Calculated properties

r2SCAN+D3(BJ) gives monoclinic ZrSn$_{2}$S$_{4}$Se$_{2}$ (Cm) (under biaxial strain of +1.5% in the (010) plane) a longest Se bond length in the first coordination shell of 2.828 Å and an ε$_{⊥}$ (normal to the (010) plane) of -0.425 %.
HSE06 predicts that monoclinic MgCu$_{2}$SiSeTe$_{3}$ (Cm) (under biaxial strain of +2.25% in the (001) plane) has a longest Se bond length in the first coordination shell of 2.653 Å and an ε$_{⊥}$ (normal to the (001) plane) of -2.825 %.